First-principles data

Crystal	Space group	Functional	Result
V$_{12}$Sn$_{3}$As	Pmmm, no. 47	r2SCAN	largest spin moment within a sphere 1.12 μB; best other order less best altermagnet -11 meV per magnetic atom
Ti$_{4}$TaIn	C2/m, no. 12	r2SCAN	largest spin moment within a sphere 0.66 μB